clean Cu(111) surface versus an a-SiO₂ surface with 4.1 OH groups per nm², initial uptake of Hf(NO3)4 after the inhibitor aniline (100 Pa; a full layer wherever it stays), partial pressure of the precursor: 10 Pa by transition-state theory on optB88-vdW//r²SCAN+rVV10 (no better than guessing on published processes) (remark: r2SCAN+rVV10 missed its lab check on sticking probabilities; first steps on ideal surfaces, not a film's selectivity; one patch of a glass that a learned potential made; the slab has a lower form; this approach missed its lab check on selectivity; uptake on Cu(111) is rough) -> log10(R_Cu(111)/R_SiO₂) for uptake at 250 °C 2.4, log10(R_Cu(111)/R_SiO₂) for uptake at 350 °C 3.0